Simulation summary

crystal  space group  case  theory  D(E) averaged from about 0.4 eV below to about 0.4 eV above EF [states/eV per atom]
Ni-Ag-Cu-Sn compound Ni₈AgCu₃Sn₄  P4/mmm, No. 123  point defect Zn_Sn (next to 4 Ag, 2 Cu and 8 Ni), substitution level 1/8  SOGGA  0.514